Dichlorobis(cyclopentadienyl)hafnium adsorbed on a full inhibitor layer of bis(dimethylamino)dimethylsilane (bound by SiMe2(NMe2)2 + H* → SiC4H12N* + C2H7N; 2.1 per nm²) on a-SiO₂ slab with 4.1 surface OH per nm² (1.45 nm² slab cell, gas phase at 10 Pa) was studied in transition-state theory on r2SCAN+rVV10 (remark: not checked against measurements; one patch of a glass that a learned potential made; the slab has a lower form; with estimated vibrations), where its lg θ_eq for molecular adsorption at 250 °C, with no reactions considered equals -6.4.